Crystal	Case	Theory	Remark	log10 of the number of barrier crossings per second per free site from the gas at 1 Torr and 100 °C	log10 of the number of barrier crossings per second per free site from the gas at 1 Torr and 200 °C	log10 of the number of barrier crossings per second per free site from the gas at 1 Torr and 300 °C	log10 of the number of barrier crossings per second per free site from the gas at 1 Torr and 400 °C	log10 of the rate constant (s⁻¹) for reaction from the adsorbed state at 100 °C	log10 of the rate constant (s⁻¹) for reaction from the adsorbed state at 200 °C
Si(100)-(2×1) fully terminated by H–Si–Si–OH dimers, all oriented the same way along the row	reaction O-H* + SiCl4 → O-SiCl3* + HCl (first ligand exchange), computational cell spanning 1.18 nm^2	transition-state theory on r²SCAN+rVV10	this method missed its lab check on barriers	-2.8	-2.1	-1.6	-1.2	4.3	5.8